DFT results

Compound & Space group & System & Theory & Computed band gap [eV] \\
\hline
ScInSe₂ & #194 & cell parameters taken from ScInS₂ & DFT-r2SCAN & 0.00 \\
Hf₂SSe₂Te & #156 & -0.75% [112̄0] uniaxial strain & rev-vdW-DF2 & 0.00 \\